{"compound": "Si2H6 adsorbed on Ru(10-15) precovered with 5.9 Si per nm²", "system": "1.35 nm² cell", "method": "r2SCAN+rVV10//rev-vdW-DF2", "remark": "the same calculation in rev-vdW-DF2 missed its lab check on clean surfaces; an adsorbate has partly split; an adsorbed state may be short-lived; it may split as it lands", "E_ads (negative if bound) [eV]": -3.82}
{"compound": "TiBr4 adsorbed on Al-terminated γ-TiAl(110) precovered with 8.8 CH3 per nm²", "system": "1.37 nm² surface supercell", "method": "rev-vdW-DF2", "remark": "this method missed its lab check on clean surfaces; the surface itself rearranges; the layer rearranges into a lower form than its reference; the search may have missed a lower arrangement of the layer; may include a further rebuilding of the surface; the layer is metastable", "E_ads (negative if bound) [eV]": -0.64}
{"compound": "Si2Cl6* on Ni/Si-terminated NiSi(111) precovered with 5.2 Cl*/nm²", "system": "1.16 nm² surface supercell", "method": "rev-vdW-DF2", "remark": "this method missed its lab check on clean surfaces", "E_ads (negative if bound) [eV]": -0.47, "adsorption energy difference from the bare surface (positive if weaker) [eV]": 0.07}
{"compound": "SiH2I2 adsorbate on a clean GaAs(110) substrate", "system": "molecular adsorbate, areal density 0.74 nm⁻²", "method": "r2SCAN+rVV10", "remark": "this method missed its lab check; at best metastable, as a reacted form is lower in r2SCAN+rVV10", "adsorption energy E_ads (negative = exothermic) [eV]": -0.84}
{"compound": "Al(CH3CH(CH2)CH3)2(dmap) adsorbed on Al-terminated NiAl(100)", "system": "dmap: 1-dimethylamino-2-propoxide", "method": "RPBE//rev-vdW-DF2", "remark": "the same calculation in rev-vdW-DF2 missed its lab check", "E_ads (negative if bound) [eV]": -0.34, "energy of formation from Al(s), CH4(g), H2O(g), NH3(g) and H2(g) [eV]": 10.59}
{"compound": "MoO2Cl2 adsorption on GaN(10-10) bearing Ga–OH and N–H terminations, one per top atom", "system": "molecular adsorbate, areal density 1.01 nm⁻²", "method": "HSE06-D3//r2SCAN+rVV10", "remark": "not checked against measurements", "adsorption energy E_ads (negative = exothermic) [eV]": -1.78}
{"compound": "SiCl3OC(CH3)(CHC(CH3)(O)) adsorbed on Sc/Si-terminated ScSi(010) (axes c < a < b)", "method": "rev-vdW-DF2", "remark": "this method missed its lab check; a lower, chelated state may have been missed", "E_ads (negative if bound) [eV]": -3.35, "formation energy with respect to gaseous CH4, H2O, SiH4, HCl and H2 [eV]": -0.84}
{"compound": "NH2/m-ZrO2(001) (clean surface)", "system": "molecular adsorbate, areal density 0.93 nm⁻²", "method": "rev-vdW-DF2//r2SCAN+rVV10", "remark": "not checked against measurements; the surface is metastable, as it has a lower form", "adsorption energy E_ads (negative = exothermic) [eV]": -1.71}
{"compound": "CF2 on the (101) surface of α-cristobalite SiO2 carrying 4.9 Cl atoms per nm²", "system": "molecular adsorbate, areal density 0.61 nm⁻²", "method": "RPBE-D3//r2SCAN+rVV10", "remark": "not checked against measurements; at best metastable, as a reacted form is lower in r2SCAN+rVV10", "adsorption energy E_ads (negative = exothermic) [eV]": -0.10}
{"compound": "SiHCl3 on Co/Si-terminated CoSi(100) with 20.5 preadsorbed Co atoms/nm²", "system": "1.17 nm² surface supercell", "method": "RPBE//rev-vdW-DF2", "remark": "the same calculation in rev-vdW-DF2 missed its lab check on clean surfaces; it may split as it lands", "E_ads (negative if bound) [eV]": 0.35}
{"compound": "SiH(NMe2)3 adsorbed on aminated monoclinic HfO2(001), with 3.8 bridging NH2 and 3.8 bridging OH per nm²", "system": "coverage 0.95 per nm², intact", "method": "RPBE-D3//r2SCAN+rVV10", "remark": "not checked against measurements; the surface is metastable, as it has a lower form", "adsorption energy E_ads (negative = exothermic) [eV]": -0.88}
{"compound": "atomic N adsorbed on fluorinated bixbyite In2O3(111), with 10.1 F per nm²", "system": "surface coverage 0.56 /nm²", "method": "rev-vdW-DF2//r2SCAN+rVV10", "remark": "not checked against measurements; the gap nearly closes, so it's sensitive to the cell and method; one of several forms of this termination; a bond of the surface opens", "adsorption energy E_ads (negative = exothermic) [eV]": -2.03, "adsorption energy using one-half the total energy of free N2 as the zero [eV]": 3.13}